Simulation summary

Formula; Symmetry; System; Theory; Remark; Result
gallium–indium neutral-atom pair in isolation; -; lowest potential curve found, separated-atom asymptote set to zero; scalar-relativistic ωB97M-V; not checked against measurements; "two-body interaction energy at 0.3 Å separation 9354.5 eV; two-body interaction energy at 0.35 Å separation 6267.6 eV; two-body interaction energy at 0.4 Å separation 4401.8 eV; two-body interaction energy at 0.45 Å separation 3148.0 eV; two-body interaction energy at 0.5 Å separation 2238.1 eV; two-body interaction energy at 0.6 Å separation 1206.5 eV"
hydroxylated m-ZrO2(-111) surface (4.5 bridging OH/nm²); -; "reaction O-H* + Hf(NMe2)4 → O-Hf(NMe2)3* + HNMe2 (Hf(NMe2)4 = tetrakis(dimethylamido)hafnium) at a full inhibitor layer of bis(dimethylamino)dimethylsilane (bound by SiMe2(NMe2)2 + H* → SiC4H12N* + C2H7N; 2.3 per nm²), supercell area 1.33 nm², p_gas = 10 Pa"; transition-state theory on rev-vdW-DF2//r2SCAN+rVV10; "not checked against measurements; from a constrained structure, not a true saddle; the final products' energy is unknown; the reference layer relaxed to a lower form; with estimated vibrations"; "log10 of the net rate per site in s⁻¹ at 150 °C, ignoring competing reactions -70.2; log10 of the net rate per site in s⁻¹ at 250 °C, ignoring competing reactions -58.4; log10 of the net rate per site in s⁻¹ at 350 °C, ignoring competing reactions -50.3"
layer of O adatoms on the Si-terminated HfSi(210) surface (b < c < a setting); -; 1.07 nm² surface supercell; RPBE//rev-vdW-DF2; not checked against measurements; "mean formation energy per adsorbate at 13.1 per nm², against O2(g) -3.45 eV; mean formation energy per adsorbate at 15.0 per nm², against O2(g) -3.40 eV"
atomic H adsorbed on bare WC(0001), ending in W; -; coverage of 1.14 nm⁻²; vdW-DF2; the same calculation in r2SCAN+rVV10 missed its lab check; "energy of adsorption, negative when adsorption is favorable -3.25 eV; adsorption energy using one-half the total energy of free H2 as the zero -0.80 eV"
gaseous CoCp(CO)(NH3); -; -; ωB97M(2)//PBE0-D3(BJ); a ground state's spin is unsure; singlet energy relative to the triplet -115.8 kJ/mol
ceria (CeO2); -; Al dopant on a Ce site; DD-RSH-CAM; "r2SCAN misplaces the host's 4f levels; this method missed its lab check"; "(3+/2+) triple donor level above the valence band 1.27 eV; (3+/2+) triple donor level below the conduction band 3.87 eV; (2+/+) double donor level above the valence band 1.82 eV; (2+/+) double donor level below the conduction band 3.31 eV; (+/-) transition level above the valence band 2.05 eV; (+/-) transition level below the conduction band 3.09 eV"
H/Si(100)-(2×1) at one H per dimer atom; -; reaction Si-H* + Si2H6 → Si-SiH3* + SiH4, supercell area 1.18 nm², p_gas = 10 Pa; transition-state theory on ωB97M-V//r2SCAN+rVV10; r2SCAN+rVV10 missed its lab check on sticking probabilities; "Arrhenius activation energy Ea with the adsorbed state as initial state, T = 250 °C 2.58 eV; log10 of the rate constant from the adsorbed state in s⁻¹ at 250 °C -12.4; log10 of the rate constant of the reverse reaction in s⁻¹ at 250 °C -14.1; log10 γ (γ = reaction probability per collision) at 250 °C -24.3"
amorphous Al2O3 with 7.2 OH/nm²; -; "reaction [C5H9O2]* + MoCl5 → Cl* + [C5H9O2]MoCl4 at a full inhibitor layer of pivalic acid (bound by tBuCOOH + OH* → C5H9O2* + H2O; 3.6 per nm²), less one molecule per cell,, 1.11 nm² surface unit cell"; HSE06-D3(BJ)//r2SCAN+rVV10; "not checked against measurements; from a constrained structure, not a true saddle; one patch of a glass that a learned potential made; the slab has a lower form"; "transition-state energy referenced to the reactants at infinite separation 0.43 eV; ETS − EIS, with the adsorbed state as initial state (IS) 1.38 eV"
a-InGaZnO4 obtained at a quenching rate of 270 K ps⁻¹; -; "O atom (of a hydroxyl; neighbours Ga at 2.06 Å (which has 5 O), Zn at 2.14 Å (5 O), In at 2.17 Å (6 O); H at 0.964 Å; 0.96 Å from the defect) at interstitial H (charge +1; as a hydroxyl; nearest metals Ga at 2.3 Å, In at 2.5 Å, Ga at 2.5 Å, Zn at 2.6 Å and Ga at 2.7 Å)"; r2SCAN ΔSCF; "a learned potential made the glass; without the cell's charged background, about 0.2 eV higher per unit of positive charge"; core-electron binding energy shift ΔCEBE of O 1s from the O mean in the defect-free film 1.99 eV
amorphous Ga2O3; -; O atom (neighbours Ga at 1.91 Å (which has 5 O), Ga at 1.94 Å (5 O), Ga at 1.96 Å (5 O)), defect-free, quenched sample 4, 1 eV broadening, energy scale calibrated to ZnO's measured peak; r2SCAN with half a core hole; "not checked against measurements; a learned potential made the glass"; "O K-edge XAS peak cross-section (1st of 3 peaks) 1.28 Mb; σ_peak (O K-edge, 2nd of 3 peaks) 0.90 Mb; σ_peak (O K-edge XAS, peak 3 of 3) 0.81 Mb"
monoclinic hafnium oxide; -; N-N pair (N_{O}–N_{O}), charge +1, spin 1/2, on the O site with 3 Hf at a mean 2.08 Å and the O site with 3 Hf at a mean 2.08 Å, about C1 symmetry, nucleus: Hf with 6 O at 2.06 to 2.27 Å and 1 N at 2.20 Å, 3.01 Å from the atom with the most spin; HSE06; the isotropic part lacks core polarization; "¹⁷⁷Hf principal hyperfine coupling constant (smallest in magnitude) 82.7 MHz; hafnium-177 hyperfine interaction tensor eigenvalue with the middle absolute value 83.0 MHz; hafnium-177 hyperfine interaction tensor eigenvalue farthest from zero 99.9 MHz"
SiO2/Si(001) structure after nitridation; -; "Si atom (bonded to 3 O at 1.61 to 1.62 Å and 1 S at 2.10 Å; bonded to the added S; 1.7 Å into the amorphous SiO2 from the interface) at an N dangling bond (backed by two Si) with S in place of the N (charge 0; 2.1 Å into the amorphous SiO2 from the interface) in a stack"; HSE06; one small model of the interface; Si IAO charge (ground state) 1.58 e
adsorbed CCHC(O)CHCC on Rh(211); -; -; optB88-vdW//rev-vdW-DF2; the same calculation in rev-vdW-DF2 missed its lab check; reaction energy to form it from the gases CH4, H2O and H2 6.90 eV
wurtzite AlN with a nitrogen vacancy at a 180° domain wall on the (11-20) plane; -; armchair domain wall, defect charge +1, wall area per defect 107 Å², moving as a flat plane; HSE06 on r2SCAN+rVV10 geometries; "not checked against measurements; uncorrected for its images' field, which can attract the wall"; "migration barrier for the domain-wall step through the defect, easier direction 1.813 eV; harder-direction activation barrier for a domain-wall step across the defect 1.814 eV; Ea for domain-wall motion past the defect (overall, easy direction) 2.236 eV; overall DW propagation barrier across the defect site (harder direction) 2.264 eV"
one B atom on free-standing pristine monolayer h-BN; -; -; r2SCAN+rVV10; "r2SCAN+rVV10 missed the one such barrier measured; bonds of the sheet break open; the atom probably desorbs more easily than it passes; changing places with one of the sheet's atoms may be far easier"; permeation barrier across the sheet relative to the landing site 1.89 eV
hexagonal Pd2Si (palladium silicide); P-62m, #189; substrate-free layer, 0.9 nm thick, parallel to the (0001) plane, 5 atomic layers thick, each surface Pd/Si-terminated and cut 1.75 Å above the underlying Pd/Si layer, T = 300 K, current in the [1-100] direction; PBEsol + non-self-consistent spin-orbit coupling on rescaled r2SCAN geometries; not checked against measurements; "conductance per unit width in the ballistic limit (Fermi energy shifted by -0.2 eV) 4.39 G₀/nm; conductance per unit width in the ballistic limit (Fermi energy shifted by -0.1 eV) 3.48 G₀/nm; conductance per unit width in the ballistic limit (Fermi energy shifted by +0.1 eV) 4.26 G₀/nm; conductance per unit width in the ballistic limit (Fermi energy shifted by +0.2 eV) 4.31 G₀/nm"
gas-phase reaction HCl + Si(OCH3)(OSiH3)3 → CH3OH + SiCl(OSiH3)3; -; "second reactant: a molecular model of a methoxy group; surface modeled: silica"; ωB97X-D3(BJ); -; "molar reaction entropy ΔrS at T = 298 K and p = 1 bar 23.2 J/(mol K); ΔZPE_rxn 8.7 kJ/mol"
thermal AB-cycle ALD of RhAl (A = Rh(CH2CHCH2)(CO)2, B = AlH(CH3)2) on Al/Rh-terminated RhAl(110); -; doses: 10 Pa for 2 s then 100 Pa for 10 s, with 5 s purges; a mean-field microkinetic model on r2SCAN+rVV10//rev-vdW-DF2 (worse than guessing on published processes); "this model missed its lab check; the model has no sink for the precursor's carbon, so any that stays limits growth; no growth of RhAl, with solid C favoured; that may be false, as this functional puts deposition too far uphill"; "net per-cycle Al growth at 100 °C 0.00 atoms/nm²; net per-cycle Rh growth at 100 °C 0.00 atoms/nm²"
orthorhombic TiSi2 (titanium disilicide); Fddd, #70; substrate-free layer, 2.34 nm thick, parallel to the (001) plane, a < b < c, 11 atomic layers thick; r²SCAN; -; "relaxed interlayer distance between layers 1 and 2 from the top 2.119 Å; relaxed interlayer distance between layers 2 and 3 from the top 2.142 Å; relaxed interlayer distance between layers 3 and 4 from the top 2.123 Å"
gas-phase DEA reaction SnH2(OH2) + e⁻ → SnH(OH2) + H⁻; -; -; PBE0-D3(BJ)//ωB97X-D3(BJ); not checked against measurements; reaction threshold energy from thermochemistry at 0 K 2.06 eV
hydrogenated amorphous silicon nitride (SiN:H) with 20% H (modelled as Si44N62H26); -; reaction Si-N + NH3 → Si-NH2 + H-N of one molecule with one Si-N bond, lowest found in a search over such bonds; r2SCAN on r2SCAN+rVV10 geometries; "the same calculation in r2SCAN+rVV10 missed its lab check on reaction energies; the glass is a bond-switching model; includes a lasting rearrangement of the glass"; energy of the product minus that of the free molecule plus the empty glass -0.78 eV
SiO2/Si0.75Ge0.25(110) strained to Si; -; mean line of the regular Si atoms inside the Si0.75Ge0.25 in a stack; PBEsol ΔSCF on HSE06 geometries; one small model of the interface; Si 2p XPS binding energy from the valence-band edge of Si0.75Ge0.25, calibrated with one measured peak 99.83 eV
monoclinic HfZrO4 (HZO); Pc, #7; vacancy-vacancy pair (V_{O}–V_{O}), polar orthorhombic phase, Hf and Zr in alternate (001) planes, charge -1, spin 1/2, on the O site with 2 Hf and 2 Zr at a mean 2.19 Å and the O site with 2 Hf and 2 Zr at a mean 2.19 Å, about C1 symmetry, nucleus: Zr with 6 O at 2.09 to 2.33 Å, 3.44 Å from the atom with the most spin; r2SCAN on HSE06 geometries; "hardly checked against measurements for such a metal; this charge is never the stable one; much of the isotropic part may be the PAW potential's error; the isotropic part is numerically unsure by about 3 MHz; the orbital term is left out, and may be large; the isotropic part lacks core polarization; in a test radical the isotropic part was over 25% off the all-electron value"; ⁹¹Zr isotropic hyperfine coupling constant 14.1 MHz
an isolated pair of neutral He and Sc atoms; -; lowest electronic state found, relative to the separate atoms; scalar-relativistic PBE0; not checked against measurements; "two-body interaction energy at 3.25 Å separation 0.056 eV; two-body interaction energy at 3.5 Å separation 0.030 eV"
bare Ru(0001) versus amorphous HfO2 with 6.7 OH per nm²; -; "initial uptake of HfI4 after the inhibitor (dimethylamino)trimethylsilane (100 Pa; a layer with a one-molecule gap in each cell wherever it stays), precursor at 10 Pa"; transition-state theory on optB88-vdW//r2SCAN+rVV10 (no better than guessing on published processes); "r2SCAN+rVV10 missed its lab check on sticking probabilities; first steps on ideal surfaces, not a film's selectivity; one patch of a glass that a learned potential made; this approach missed its lab check on selectivity; uptake on HfO2 is rough; uptake on Ru(0001) may be too high"; "log10[uptake rate on Ru(0001) / uptake rate on HfO2] at 150 °C 0.1; log10[uptake rate on Ru(0001) / uptake rate on HfO2] at 250 °C 0.8"
H-saturated Ge(100)-2×1 (two H per dimer, one on each Ge); -; "band of the skeletal bend at N bonded to two C and Ge (mixed with the Ge-N stretch of N bonded to two C and Ge; skeletal bend at Ge bonded to three Ge and N; one mode per cell) at the reacting site after the step Ge-H* + SiMe3(NMe2) → Ge-NMe2* + SiHMe3, 1.3 nm² supercell"; r2SCAN+rVV10; the product may have lower forms; proportion of the band due to the named motion 39 %
bare Ru(0001) surface; -; "RuO4 adsorbed on a full inhibitor layer of butylamine (bound by BuNH2 → C4H10N* + ½ H2; 2.5 per nm²), 1.57 nm² surface unit cell"; transition-state theory on optB88-vdW//r2SCAN+rVV10; "not checked against measurements; with estimated vibrations"; "Arrhenius parameter Ea of molecular desorption at 250 °C 4.57 eV; common logarithm of k_des in s⁻¹ for the molecularly adsorbed species leaving intact at 150 °C -36.7; common logarithm of k_des in s⁻¹ for the molecularly adsorbed species leaving intact at 250 °C -26.3; common logarithm of k_des in s⁻¹ for the molecularly adsorbed species leaving intact at 350 °C -19.2"
gaseous SiH2(NHMe2); -; name: (dimethylamine)dihydridosilicon; B2GP-PLYP-D3(BJ)//ωB97X-D3(BJ); "not checked against measurements; the ion is at best metastable; a dipole-bound anion wouldn't show in this basis"; adiabatic EA (anion relaxes to weakly associated fragments) -0.07 eV
the gas-phase dissociative ionization e⁻ + AlMe2(StBu) → AlMe(StBu)⁺ + CH3 + 2 e⁻; -; -; ωB97M-V//ωB97X-D3(BJ); not checked against measurements; reaction threshold energy from thermochemistry at 0 K 9.44 eV
polar o-ZrO2 with 6.25% of the cations replaced by Ni and 3.12% of the O sites left vacant as compensation; -; zero pressure, single Zr30Ni2O62 SQS realization, uniform (no nucleation or domain walls) switching via Pbcm with through-plane O displacement past the cations; LDA; not checked against measurements; "ferroelectric switching barrier 139.1 meV per formula unit; relative energy of the reversed state (initial state = 0, dopants not redistributed) 27.4 meV per formula unit"
cobalt–rubidium neutral-atom pair in isolation; -; lowest-energy electronic solution found, classical scattering integral over the repulsive part of the pair potential, energy as ECM; scalar-relativistic PBE0; not checked against measurements; "momentum-transfer cross section at 100 eV 3.68 Å²; momentum-transfer cross section at 300 eV 2.35 Å²; momentum-transfer cross section at 1000 eV 1.33 Å²; momentum-transfer cross section at 3000 eV 0.677 Å²"
dried amorphous SiO2, with strained, exposed Si and 1.4 free OH per nm²; -; C atom (bonded to H and 2 C) of intact adsorbed acetylacetone (enol), coverage 0.69 per nm²; r2SCAN on r2SCAN+rVV10 geometries; "one small patch, and a learned potential made the glass; the surface is metastable, as it has a lower form; at best metastable, as a reacted form is lower"; "ground-state Bader charge of C 0.16 e; Bader charge of C with the core hole (hole charge included) -1.25 e; adsorbate Bader electron gain in the core-hole state (overstates charge transfer) 0.11"